DFT results

Formula	Space group	Method	Result
Pu2RuAg intermetallic	P4/mmm	r²SCAN	mean interband ε2 from 800 to 2500 nm 41
magnesium silver antimonide (MgAg2Sb)	P4/mmm	r²SCAN	mean Bader charge (Mg) 1.60 e; mean Bader charge (Ag) -0.35 e; mean Bader charge (Sb) -0.90 e
rubidium copper bromide (Rb2CuBr7)	I4/mmm	r²SCAN+rVV10	theoretical band gap 0.6 eV
SrCaZn intermetallic	P4/nmm	r²SCAN	shear modulus 14.1 GPa; Young's modulus 35.0 GPa; Poisson ratio 0.24; density 3.17 g/cm³; hydrostatic bulk modulus 22.2 GPa; universal anisotropy index 0.18